Calculated properties

Compound	Case	Method	Remark	Result
amorphous 1:2:1 indium-gallium-zinc oxide	O atom (bonded to 2 Ga; 2.74 Å from the defect) at an O vacancy (charge +2; the missing O was bonded to 3 Ga; nearest metals Ga at 2.5 Å, Ga at 2.6 Å, Ga at 2.8 Å, Zn at 3.5 Å and Ga at 3.6 Å)	r2SCAN	not checked against measurements; a learned potential made the glass; includes a lasting rearrangement of the glass; without the cell's charged background, about 0.2 eV higher per unit of positive charge; with the core hole its sign may differ	initial-state oxygen 1s core-electron binding energy minus its mean value in the film without defects -0.27 eV; initial-state O 1s core-level binding energy shift relative to the same atom in the defect-free structure 0.28 eV
amorphous In-Zn-O with In:Zn = 1:3	Zn atom (bonded to 4 O; to 5 O without the defect; 2.19 Å from the defect) at interstitial H (charge -1; as a hydroxyl; nearest metals Zn at 2.2 Å, Zn at 2.4 Å, Zn at 2.4 Å, In at 2.6 Å and Zn at 2.7 Å)	LAK on r2SCAN geometries	such values missed their lab check; a learned potential made the glass; it may ionize in a larger cell; metals trap two of the electrons, and in HSE06 such forms are almost never as stable as charge +1; includes a lasting rearrangement of the glass	⁶⁷Zn NMR quadrupolar coupling parameter C_Q 14.6 MHz
a-Ta2O5 with an OH site density of 4.7 sites/nm²	reaction O-H* + Mo(NtBu)2(NMe2)2 → O-Mo(NtBu)(NHtBu)(NMe2)2* (Mo(NtBu)2(NMe2)2 = bis(tert-butylimido)bis(dimethylamido)molybdenum), 1.27 nm² of surface per supercell	ωB97M-V//r2SCAN+rVV10	r2SCAN+rVV10 missed its lab check on barriers; crowded by its periodic images; one patch of a glass that a learned potential made; the slab has a lower form	TS energy relative to separated reactants -1.13 eV
gas-phase dissociation Zr(NEtMe)2⁺ (rearranged) → Zr(NEtMe) + NEtMe⁺ (rearranged)	-	ωB97M-V//ωB97X-D3(BJ)	not checked against measurements; a ground state's spin is unsure	D(0 K) 3.91 eV